First-principles data

Boltzmann transport at a constant relaxation time (r2SCAN's bands fitted to HSE06's, with spin-orbit coupling) gives LiH [P42/mnm] (temperature: 600, bands: hse06, doping: 20) a p-type Seebeck coefficient S (CRTA, p = 10²⁰ cm⁻³, T = 600 K) of 316 μV K⁻¹, a hole conductivity effective mass m*c (p = 10²⁰ cm⁻³, T = 600 K) of 1.65 m_0, a complexity factor (p-type, 10²⁰ carriers/cm³, 600 K) of 2.1, a p-type PF_max (600 K, τ = 10 fs) of 36.3 μW/(cm K²), a best-axis power factor S²σ at optimal hole doping at 600 K for a relaxation time of 10 fs of 42.7 μW/(cm K²) and a p-type PF_best/PF_worst at 600 K and the optimal doping for the best axis of 1.8.

Boltzmann transport at a constant relaxation time (r2SCAN's bands fitted to HSE06's, with spin-orbit coupling) predicts that K3Cu3As2 [R-3m] (temperature: 600, bands: hse06, doping: 20) has a p-type Seebeck coefficient S (CRTA, p = 10²⁰ cm⁻³, T = 600 K) of 357 μV K⁻¹, a hole conductivity effective mass m*c (p = 10²⁰ cm⁻³, T = 600 K) of 1.35 m_0, a complexity factor (p-type, 10²⁰ carriers/cm³, 600 K) of 4.6, a p-type PF_max (600 K, τ = 10 fs) of 50.7 μW/(cm K²), a best-axis power factor S²σ at optimal hole doping at 600 K for a relaxation time of 10 fs of 81.0 μW/(cm K²) and a p-type PF_best/PF_worst at 600 K and the optimal doping for the best axis of 2.3.

Boltzmann transport at a constant relaxation time (r2SCAN's bands fitted to HSE06's, with spin-orbit coupling) predicts that Sr2PdH4 [I4/mmm] (temperature: 600, bands: hse06, doping: 20) has a p-type Seebeck coefficient S (CRTA, p = 10²⁰ cm⁻³, T = 600 K) of 221 μV K⁻¹, a hole conductivity effective mass m*c (p = 10²⁰ cm⁻³, T = 600 K) of 0.93 m_0, a complexity factor (p-type, 10²⁰ carriers/cm³, 600 K) of 1.5, a p-type PF_max (600 K, τ = 10 fs) of 15.9 μW/(cm K²), a best-axis power factor S²σ at optimal hole doping at 600 K for a relaxation time of 10 fs of 23.8 μW/(cm K²) and a p-type PF_best/PF_worst at 600 K and the optimal doping for the best axis of 186.8.